Calculated properties

The (10-11) surface of Cu6Zn (R-3) (8.5 Å film) was studied in HSE06, where its calculated Eg equals 0.00 eV.
Within PBEsol+D3(BJ), a (11-20) film of HgZnS2 (about 8 Å thick (on the ordered crystal's own axes)) is found to have a calculated Eg of 1.42 eV.
A (110) slab of InAgLaMg (F-43m, cubic) (t_film = 7.7 Å) was studied in HSE06, where its calculated Eg equals 0.00 eV.
Within PBEsol, Nb2TaC3 (P4/nmm, tetragonal) is found to have a calculated Eg of 0.00 eV.
A (100) slab of Ir4Fe3Cr (I4/mmm, tetragonal) (t_film = 9.3 Å) was studied in r2SCAN (remark: doubtful), where its calculated Eg equals 0.00 eV.
A (010) slab of Zr5C4N (Immm, orthorhombic) (t_film = 7.0 Å) was studied in HSE06, where its calculated Eg equals 0.00 eV.
Within r2SCAN, a (100) slab of Pt2FeTi (I4/mmm, tetragonal) (t_film = 5.8 Å) (remark: doubtful) is found to have a calculated Eg of 0.00 eV.
Within PBEsol, a (101) slab of Fe2Sr2BaO6 (I4/mmm, tetragonal) (t_film = 11.3 Å) (remark: not the ground state) is found to have a calculated Eg of 0.00 eV.
A (010) slab of VMgO3 (Cmcm, orthorhombic) (t_film = 15.2 Å) was studied in HSE06, where its calculated Eg equals 3.59 eV.
Pd2RhY3Mg3 (P-62m, hexagonal) was studied in HSE06, where its calculated Eg equals 0.00 eV.
Li2ZrCoCu2Al3 (Amm2) was studied in PBEsol, where its calculated Eg equals 0.00 eV.
WMoO4F4 (C2/m, monoclinic) was studied in HSE06, where its calculated Eg equals 4.06 eV.
A 2D sheet of Al2MgSe4 (R-3m, rhombohedral) (1 layer thick) was studied in HSE06+D3, where its calculated Eg equals 2.32 eV.
A (101) slab of GaAuSe2 (P4_2/m, tetragonal) (t_film = 17.6 Å) was studied in HSEsol, where its calculated Eg equals 3.01 eV.
A (100) slab of AuAsO3 (C2/m, monoclinic) (t_film = 9.7 Å) was studied in LDA, where its calculated Eg equals 0.00 eV.
Within HSE12, RbKCs2As6 (Fmm2, orthorhombic) is found to have a calculated Eg of 1.00 eV.